A Sc dopant on a Ti site (Sc_Ti) (3-fold site) in rhombohedral Al2Ti3Hf2C3 [R-3m] (substitution level 1/12) was studied in r²SCAN+SOC (remark: doubtful: it includes the strain energy of another functional's geometry), where its substitution energy E_sub equals 0.41 eV.
Within SG4, an Ag dopant on a Na site (Ag_Na) in hexagonal NaH3PNO3 [P63] (substitution level 1/6) (remark: doubtful: the cell isn't fully relaxed) is found to have a substitution energy E_sub of 3.60 eV.
Within HSE06, a Fe dopant on a Cd site (Fe_Cd) in rhombohedral cadmium carbodiimide [R-3m] (substitution level 1/13) (remark: doubtful: it includes the strain energy of another functional's geometry) is found to have a substitution energy E_sub of -0.56 eV.
Within PBEsol+D3, a Te dopant on a P site (Te_P) (8-fold site) in orthorhombic HgSr2P2 [Cmc21] (substitution level 1/12) (remark: doubtful: it includes the strain energy of another functional's geometry) is found to have a substitution energy E_sub of 0.16 eV.
Within SevenNet-0 (machine-learned potential), an Au dopant on a Pd site (Au_Pd) (site 2 of 2) in orthorhombic Pd3NaGe2 [Imma] (substitution level 1/18) is found to have a substitution energy E_sub of 0.78 eV.
Sn substituting for Sb (site 2 of 3) in Ge2BiSb3Te8 [Cm] (1 in 9) was studied in N12 (remark: doubtful: it includes the strain energy of another functional's geometry), where its substitution energy E_sub equals -0.19 eV.
Ga substituting for Au in Nb3Au2 [I4/mmm] (1 in 10) was studied in r2SCAN, where its substitution energy E_sub equals -0.02 eV.
A Bi dopant on a Sb site (Bi_Sb) in tetragonal ordered Ga0.25Al0.75Sb [I-42m] (substitution level 1/20) was studied in LDA (remark: doubtful: it includes the strain energy of another functional's geometry), where its substitution energy E_sub equals 0.42 eV.
Within PBEsol, an As dopant on a Co site (As_Co) in hexagonal tricobalt nitride (substitution level 1/18) is found to have a substitution energy E_sub of 1.12 eV.
Within PBEsol, a Lu dopant on an Y site (Lu_Y) in tetragonal yttrium vanadate [I41/amd] (substitution level 1/6) is found to have a substitution energy E_sub of 0.36 eV.
Within r2SCAN, N substituting for O (site 3 of 6) in ZnIn2VO6 [P1] (1 in 18) is found to have a substitution energy E_sub of 3.18 eV.
Within LDA, P substituting for O (site 1 of 6) in Zn2BiVO6 [P-1] (1 in 24) (remark: doubtful: it includes the strain energy of another functional's geometry) is found to have a substitution energy E_sub of 6.32 eV.
Within WC, a Pd dopant on a Lu site (Pd_Lu) in monoclinic lutetium vanadate [C2/c] (substitution level 1/4) (remark: doubtful: it includes the strain energy of another functional's geometry) is found to have a substitution energy E_sub of 10.72 eV.
As substituting for Si (5-fold site) in Ba2Au4AgSi3 [C222] (1 in 9) was studied in PET-OMAD-S (machine-learned potential), where its substitution energy E_sub equals -0.32 eV.
A N dopant on an O site (N_O) in rhombohedral BiZn2SbO6 [R-3] (substitution level 1/18) was studied in r2SCAN, where its substitution energy E_sub equals 4.49 eV.
Mg substituting for Mo (site 1 of 2) in MoN [P31c] (1 in 24) was studied in optB88-vdW (remark: doubtful: it includes the strain energy of another functional's geometry), where its substitution energy E_sub equals -0.33 eV.